We ran HSE06 on r2SCAN geometries on an O atom (bonded to 1 In and 3 Ga; 2.98 Å from the defect) at an O vacancy with two H 4.0 and 5.8 Å away (charge +2; as one H on metal and a hydroxyl; the missing O was bonded to 3 Ga; the metals nearest to the vacant site are Ga at 2.1 Å, Ga at 2.2 Å, Ga at 2.6 Å, Ga at 2.8 Å and Ga at 3.0 Å) in a-In-Ga-O (cation ratio In:Ga = 1:5) (remark: such values missed their lab check; a learned potential made the glass; includes a lasting rearrangement of the glass) and found that its ¹⁷O NMR quadrupolar coupling parameter C_Q is 3.32 MHz.
When cation-deficient wurtzite Zn0.67Mg0.33O with 6.25% of cation sites vacant to compensate Sc on 12.5% of cation sites (stress-free, one quasi-random Zn23Mg16Sc6O48 cell, single domain) is calculated with r2SCAN+rVV10 (remark: this method missed its lab check; uncertain, as one strain is very soft), the piezoelectric strain constant d31 is -133.8 pm/V and the piezoelectric strain constant d15 is -6.5 pm/V.
When the product complex of the gas-phase ligand exchange SiH2I2 + Al(N(CH3)2)3 → SiH2IN(CH3)2 + Al(N(CH3)2)2I (singlet) is calculated with ωB97X-D3(BJ), the ΔS with respect to the free reactants at 298 K and 1 bar is -200.3 J/(mol K), the Si···N separation in the additional bonding contact between the reactants is 2.05 Å, the Mayer bond order of the additional Si–N bond between the two reactants is 0.54 and the net charge of the first reactant fragment from Hirshfeld population analysis is -0.28 e.
We ran HSE06 at r2SCAN's lattice on a H interstitial defect in cubic BAs (charge 0, C3v symmetry) and found that its H–B bond length at the defect (64-site supercell, single k-point) is 1.204 Å.
When S at the Σ7 (0001) twist grain boundary in hcp Ru (one solute atom per 1.33 nm²) is calculated with RPBE (remark: only its sign in r2SCAN was checked against measurements), the free-surface minus interface segregation energy per solute atom (Rice-Wang, negative = embrittling), with the most stable site on either fracture surface is -3.19 eV.
We ran harmonic transition-state theory on optB88-vdW//rev-vdW-DF2 on the reaction Ni(tmeda)Cl* → NiCl* + tmeda* on Ni/Si-terminated NiSi(010) (axes b < a < c) (tmeda: tetramethylethylenediamine) (remark: the same calculation in rev-vdW-DF2 missed its lab check on barriers; the saddle has no imaginary mode on a rigid slab; the surface itself rearranges) and found that its log₁₀ of the forward rate constant k_f (s⁻¹) at 200 °C is 7.0, its log₁₀ of the forward rate constant k_f (s⁻¹) at 300 °C is 8.0, its log₁₀ of the forward rate constant k_f (s⁻¹) at 400 °C is 8.7 and its base-10 logarithm of the per-site reverse rate constant in s⁻¹ at 300 °C and unit coverages is 8.6.
When a C atom (in C8H19HfN2; bonded to H, N, C and Hf) of the adsorbed product of the step O-Hf(NEt2)3* → O-Hf(NEt2)(NEtCHMe)* + HNEt2 (earlier: Hf(NEt2)4 binds at O-H and loses NEt2 as HNEt2) on α-cristobalite SiO2 (101) with silanol number α_OH = 4.9 nm⁻² (single silanols) (coverage 0.61 per nm²) is calculated with PBEsol ΔSCF on r2SCAN+rVV10 geometries (remark: not checked against measurements; the product may have lower forms), the core-level C 1s binding-energy shift (relative to C bonded to 2 H, N and C in gaseous Hf(NEt2)4, a mean over 8 such atoms) is -1.75 eV.
When GaN(0001) with every outermost Ga singly capped (OH:H2O = 3:1), after adsorptive uptake of 1.9 HF nm⁻² (1.05 nm² cell) is calculated with HSE06//r2SCAN+rVV10 (remark: a rebuilt layer, which a real surface needn't reach; the polar slab has an unscreened field; the starting surface has a lower form), the change in the vacuum level from the unmodified surface, with potentials aligned deep in the slab is 0.19 eV.
When an O atom (bonded to 3 In; 3.95 Å from the defect) at an O vacancy with one H 4.0 Å away (charge -1; as H on metal; the missing O was bonded to 4 In; the metals nearest to the vacant site are In at 1.7 Å, In at 1.9 Å, In at 2.0 Å, Zn at 3.7 Å and Ga at 3.8 Å) in In-Ga-Zn oxide (amorphous, 4:1:1 metal atomic ratio) is calculated with HSE06 on r2SCAN geometries (remark: such values missed their lab check; a learned potential made the glass; metals trap two of the electrons, and in HSE06 such forms are almost never as stable as charge +1), the ¹⁷O NMR quadrupolar coupling parameter C_Q is 4.88 MHz.
When an In atom (bonded to 6 O; 3.35 Å from the defect) at an O vacancy holding two H (charge 0; as two H on metals; the missing O was bonded to 2 Ga and 2 Zn; nearest metals Zn at 1.9 Å, Ga at 2.0 Å, Ga at 2.1 Å, Zn at 2.4 Å and Zn at 3.4 Å) in In-Ga-Zn oxide (amorphous, 1:3:2 metal atomic ratio) is calculated with r2SCAN (remark: not checked against measurements; a learned potential made the glass; with the core hole its sign may differ), the initial-state In 1s core-level binding energy shift relative to the In average in the defect-free film is -0.16 eV and the In 1s binding energy shift in the initial-state approximation, relative to the same atom without the defect is 0.20 eV.
When the second transition state in the aqueous cleavage of the Hf-N bond of Hf(OH)3-NHHf(OH)3 (a cluster model of the oxidised surface of a nitride of Hf) by HF (3 further explicit waters, etchant at 1 mol/L, a path on which the metal first binds the new group; at this point: Hf-N breaks) is calculated with ωB97M-V/SMD//B3LYP-D4, the Wiberg bond index of the Hf–N bond to the leaving group is 0.06, the IAO partial charge of the central Hf is 1.83 e and the IAO charge on the leaving N is -0.98 e.
We ran RPBE on r2SCAN geometries on one impact of a neutral 50 eV Ar atom on F/Si(100)-(2×1) (two F per dimer, one on each atom) (incident at 75° from the normal, on a line that passes 0.63 Å from F 1.5 Å above the top and 1.83 Å from F 1.5 Å above the top, slab at 0 K, at the moment of the greatest force on the projectile) (remark: not checked against measurements; one trajectory, not a mean) and found that its potential energy relative to the slab at rest and the projectile at infinity is 13.84 eV.